| formula | space group | system | method | remark | surface energy [J m-2] |
|---|---|---|---|---|---|
| Pb8Zr4Ti3SnO24 | I4mm | (001) surface | r²SCAN | may be polar | 0.90 |
| C11b Hf2Cu | - | (100) slab | r²SCAN | - | 2.25 |
| AgZn2BO4 | I-42m | (103) slab | r2SCAN+rVV10 | - | 1.22 |
| Nb5W3 | R-3m | (01-18) slab | r²SCAN | - | 2.66 |
| Th3Ge2 | P4/mbm | (301) surface | r²SCAN | - | 1.38 |
| Mn4Fe3Al | R-3m | (12-32) slab | r²SCAN | - | 1.89 |
| Li2PtSb | F-43m | (221) slab | r2SCAN+rVV10 | - | 0.89 |
| Sr4Ca11TiO16 | I4/mmm | (103) slab | r²SCAN | may be polar | 0.84 |